Computed values

Q: What does GGA-PBEsol give for monoclinic cadmium mercury sulfide Cd7HgS8 [Cm] ((010) biaxial strain, ε = -2%)?
A: The elastic strain energy is 5.079 meV per atom and the avg. in-plane stress (+ = tension) is -1.461 GPa.

Task: estimate the rev-vdW-DF2 result for hexagonal tungsten rhenium telluride WReTe4 [P-6m2] (under an applied pressure of 4 GPa).
Answer: DOS within ~0.2 eV of EF 0.647 states/eV per atom

Task: estimate the PET-OMAD-S (machine-learned potential) result for YScInN3 [Cmcm].
Answer: Voigt–Reuss–Hill shear modulus 104.6 GPa, polycrystalline Young's modulus (Hill) 259.7 GPa, highest Γ-point phonon frequency of the simulation cell 563.7 cm^-1 and ΔE relative to the I4mm configuration -1.982 meV per atom

Task: estimate the GFN1-xTB (tight binding) result for GeSi4C5 [Cm].
Answer: average volume per atom 11.5 Å³ per atom

Task: estimate the optB88-vdW result for hexagonal intermetallic Fe7Ru [P-6m2] (under an applied pressure of 8 GPa) (remark: doubtful).
Answer: average volume per atom 10.4 Å³ per atom

In experiments on unstrained WSi2 (C11, I4/mmm), a = 3.211, c = 7.868 Å. In experiments on unstrained WSi2 (I4/mmm), the density is 9.8 g/cm³.
Task: estimate the GGA-PBEsol result for tetragonal WSi2 (ε_[100] = -3%, uniaxial).
Answer: c 7.851 Å, density ρ 10.11 g/cm^3, ⟨dNN⟩ 2.592 Å, shortest center-to-vertex distance in the Si coordination polyhedron 2.592 Å, maximum first-shell Si–neighbour separation r_max 2.625 Å and average transverse strain 0.619 %

Q: What does revPBE give for orthorhombic intermetallic VFe6Co5 [Cmmm] (shear strain of +4.5% between the [100] and [010] directions) (remark: doubtful)?
A: The magnetic moment is 1.91 μB/atom.

Task: estimate the GGA-PBE result for tetragonal gallium aluminum arsenide GaAl2As3 [I-4m2] ((001) biaxial strain, ε = -1%).
Answer: average volume per atom 23.4 Å³ per atom

Q: What does r²SCAN give for orthorhombic V7WCN5 [Amm2] (shear strain of +5.4% between the [100] and [010] directions)?
A: The DOS within ~0.4 eV of EF is 0.477 states/eV per atom, the elastic strain energy is 19.05 meV per atom and the shear stress component is 11.31 GPa.

Q: What does GGA-PBE give for tetragonal intermetallic ZrTa2RuCo [P4/mmm]?
A: The computed Eg sampled on the k-grid (possibly larger than the full-zone gap, set to 0 when less than 0.1 eV) is 0.00 eV.

Q: What does GGA-PBEsol give for monoclinic bismuth antimonide BiSb [P2/c] ((001) biaxial strain, ε = -0.5%)?
A: The elastic strain energy is 0.631 meV per atom and the avg. in-plane stress (+ = tension) is -0.623 GPa.

Q: What does GGA-PBE give for orthorhombic Na3VAs2Cl2 [Fmm2] (keeping the Na3VP2Cl2 lattice)?
A: The ⟨dNN⟩ is 2.443 Å and the d_avg (As site to first-shell neighbours) is 2.227 Å.